Calculated properties

compound; system; theory; remark; Hf 4f7/2 binding energy shift relative to the substrate peak [eV]
bare, unpassivated (001) surface of the monoclinic polymorph of HfO2; "surface Hf atom (bonded to 4 O, and to 2 Cl of the adsorbate; 0.8 Å below the adsorbate-free surface's top heavy atom) beside reacted TaCl5 (split into Cl4Ta (on Hf and O) and Cl (on Hf)), coverage = 0.95/nm2"; PBEsol ΔSCF on r²SCAN+rVV10 geometries; "its lab check passed, but had no case like this; the surface is metastable, as it has a lower form; other products may be lower; less sure for a transition metal in a compound"; 0.23